First-principles data

gas-phase reaction Al(dmap)(CH3)2 → Al(dmap) + C2H6, dmap: 1-dimethylamino-2-propoxide
functional: ωB97M-V//PBE0-D3(BJ)
remark: not checked against measurements
reaction enthalpy at 298 K: 167.6 kJ/mol

the gas-phase reaction GaMe2(NEtMe) → GaMe2(NHMe) + C2H4
functional: PBE0-D3(BJ)
remark: not checked against measurements
reaction enthalpy at 298 K: 91.0 kJ/mol
reaction entropy at 298 K and 1 bar: 163 J/(mol K)

gas-phase reaction SbF3 + NH3 → SbF2(NH2) + HF
functional: ωB97M-V//PBE0-D3(BJ)
remark: not checked against measurements
reaction enthalpy at 298 K: 59.7 kJ/mol
Gibbs energy of reaction at 298 K and 1 bar: 56 kJ/mol
Gibbs energy of reaction at 500 K and 1 bar: 54 kJ/mol
Gibbs energy of reaction at 700 K and 1 bar: 50 kJ/mol

the gas-phase ligand exchange Ti(N(CH3)2)4 + BH3 → TiH(N(CH3)2)3 + BH2N(CH3)2
functional: r²SCAN-D4//ωB97X-D3(BJ)
remark: not checked against measurements
reaction enthalpy at 298 K: -69.5 kJ/mol